First-principles data

RaB2H6 [R3m]; r2SCAN+rVV10; mh* (ab plane): 5.8 m_0; c-axis hole effective mass: 0.58 m_0
C8H17N3O4S2 [P21]; r2SCAN+rVV10; electron density-of-states effective mass: 8.8 m_0; effective conduction band density of states (300 K): 6.5e+20 cm⁻³; energy distance from the lowest conduction band to the next: 0.00 eV; valence-band hole effective mass: 6.6 m_0; valence band DOS mass: 11 m_0; Nv at 300 K: 9e+20 cm⁻³
Ag₂IrMg₂ [I4/mmm, tetragonal]; r2SCAN meta-GGA; ρλ product along the least favorable axis: 13.0 ×10⁻¹⁶ Ω m²
U₂ThCs₃Te₆ [C2/m, monoclinic]; r2SCAN+rVV10; μ_0M_s: 0.16 T; spin polarization at EF: 43 %